First-principles data

Compound; Symmetry; System; Theory; Remark; Result
Co₄Fe₃Ga; #123; neutral Fe vacancy (site 3 of 3), supercell of 32 atoms; PBEsol; -; "density of states N(E) averaged over approximately E_F ± 0.4 eV 0.623 states/eV per atom; spin polarization around the Fermi energy -28.47 %; net spin magnetic moment per cell 51.36 μ_B; largest local spin magnetic moment μ_spin 2.753 μ_B"
ordered AlAs₀.₅Sb₀.₅; #122; -; GAM; -; "G_H 34.93 GPa; Hill-averaged Young's modulus 85.58 GPa; C11 85.73 GPa; C12 35.00 GPa"
Al₂CoPd₆; #69; -; r2SCAN; -; largest local spin magnetic moment μ_spin 2.153 μ_B
w-BN; #186; B-site Cu, 1 in every 24 substituted; r2SCAN; -; "net spin magnetic moment per cell 2 μ_B; largest local spin magnetic moment μ_spin 0.701 μ_B"
NbRbS₃(110) surface; #36; film thickness 12.2 Å; r2SCAN; doubtful: it includes the strain energy of another functional's geometry; specific surface energy 0.11 J m-2
cubic MgO₂; -; Mg-site Ru, 1 in every 8 substituted; PBEsol; -; substitution energy E_sub 4.19 eV
Ag₃Al₂O₆Sc; #12; -; PBEsol; -; "longitudinal acoustic velocity (polycrystalline average) 6.141 km s⁻¹; speed of sound (shear waves, polycrystal) 2.994 km s⁻¹; θ_D from elastic constants 440.4 K"
SrRh6Ge3Si; P-6m2; neutral Si interstitial, 33-atom cell; r2SCAN; -; largest atomic shift in the host crystal 0.438 Å
CuCd2InS4; I-42m; -; vdW-DF3-opt1; -; ΔE_f -0.63 eV atom⁻¹
Mg₅OSn₂Sr; #8; -; PBEsol; -; "ρ 4.023 g/cm3; mean nearest-neighbor separation 2.415 Å; a-axis length 11.46 Å; cell parameter along the b axis 6.400 Å; lattice constant c 5.209 Å; conventional unit-cell parameter β 91.83 degrees"
double perovskite Ca₂FeO₆Os(010) surface; #14; film thickness 8.3 Å; HSE06; doubtful; total magnetic moment per atom 0.67 μB/atom
O₂Pb(001) surface; #58; film thickness 8.5 Å; HSE06; -; calculated smallest valence-to-conduction band gap at the same k-point 1.029 eV
MgO₅Ti₂; #15; Ti-site vanadium, 1 in every 12 substituted; r2SCAN; -; "net spin magnetic moment per cell 1 μ_B; largest local spin magnetic moment μ_spin 0.777 μ_B"
BaO₆PdSb; #149; neutral O vacancy, 27-atom supercell, referenced to the pure elements; SevenNet-0 (machine-learned potential); -; defect formation enthalpy ΔH_f 0.68 eV
Ag4SnSe5; -; (001) film, about 8 Å thick, with Pb for the outermost Sn; HSE06; -; work function Φ 4.88 eV
AgW₇(100) surface; #65; film thickness 7.9 Å; r2SCAN; -; "mean nearest-neighbor separation 2.588 Å; film thickness measured between the outermost atomic centers 6.585 Å; separation of the closest pair of atoms 2.482 Å"